compound & symmetry & case & theory & input longitudinal modulus for the AMSET calculation [GPa] \\
\hline
Cu$_2$HgTiTe$_4$ & P$\bar{4}$2m & temperature: 900, bands: hse06, carriers: electrons, doping: 19 & strained cells' stresses (r2SCAN) & 50 \\
InGaO$_3$ & R$\bar{3}$ & temperature: 300, bands: hse06, carriers: electrons, doping: 19 & strained cells' stresses (r2SCAN) & 309 \\
KSnSb & P6$_3$mc & temperature: 600, carriers: electrons, doping: 19 & r2SCAN meta-GGA & 44 \\
Y$_3$AlTe$_4$Se$_2$ & Cmc2$_1$ & temperature: 900, bands: hse06, carriers: holes, doping: 19 & strained cells' stresses (r2SCAN+rVV10) & 85 \\
Au$_3$InO$_6$ & C2/m & temperature: 900, bands: hse06, carriers: electrons, doping: 19 & strained cells' stresses (r2SCAN) & 171 \\
Ag$_2$CdNiO$_4$ & P2/c & temperature: 600, bands: hse06, carriers: electrons, doping: 19 & strained cells' stresses (r2SCAN+U) & 172 \\
CaPb$_4$Se$_5$ & P4/nmm & - & strained cells' stresses (r2SCAN+rVV10) & 95 \\
SnGeTe$_2$ & P2$_1$/m & - & strained cells' stresses (r2SCAN+rVV10) & 46 \\